First-principles data

According to DFT (r2SCAN), AlCo3Si5 [Imm2, #44] has a root-mean-square Fermi velocity of 6.17 10⁵ m/s, a plasma frequency along a of 6.47 eV, a plasma frequency along b of 6.09 eV and a plasma frequency along c of 5.02 eV.
According to the study of adsorption in HSE06 (starting from r2SCAN's structures), the (001) surface of Ta5Nb2W5 [C2/m] (slab: large) (remark: on one of two sides that nearly tie) has an adsorption energy of O by HSE06 of -2.194 eV.
According to DFT (r2SCAN), the N self-interstitial in MoZnN2 [P63mc, #186] has a binding energy of one added N atom of -2.44 eV, a volume that one added N atom takes up of 9.9 Å³ and a change of the cell's net moment with one N atom added of 0.00 μB.
At the DFT (r2SCAN) level, Ce2Rh6Be [Fm-3m] shows a shear modulus of 54 GPa and a Young's modulus of 148 GPa.
At the hybrid DFT (HSE06) level, PbSnTe2 [R-3m] shows a calculated least direct gap of 0.67 eV.
At the DFT (r2SCAN) level, CaBaSi [Pnma, #62] (temperature: 300, carriers: electrons, doping: 19) shows a ratio of the best axis's peak power factor with electrons at 300 K by AMSET to the worst axis's at that doping of 2.9, a peak figure of merit with electrons at 300 K for an assumed lattice of 0.18, an electrons' deformation potential of 3.6 eV, an electronic permittivity, as AMSET was given it of 14.1 and a static permittivity, as AMSET was given it of 30.0.
At the r2SCAN+rVV10 level, GaNaK2As2 [Ibam, #72] shows a binding energy of a hydrogen-like donor of 19.0 meV, an orbital radius of a hydrogen-like donor of 33.7 Å and a static permittivity that screens a point charge of 11.2.
According to RPBE, KPtIn3 [I4mm] (remark: +0.11 eV on another face) has an adsorption energy of H by RPBE of -0.15 eV.